Simulation summary

## InGaZnO4 (indium gallium zinc oxide) [#10], Zn_Ga-Zn_Ga pair, Ga and Zn ordered in rows, charge 0, spin 1, about C2h symmetry, nucleus: Zn with 4 O at 1.93 to 2.01 Å, part of the defect, 2.01 Å from the atom with the most spin, mean of 2 alike
HSE06 results
remark: the sign means little, as η is near 1
⁶⁷Zn quadrupolar coupling constant CQ: 15.2 MHz
ηQ: 0.90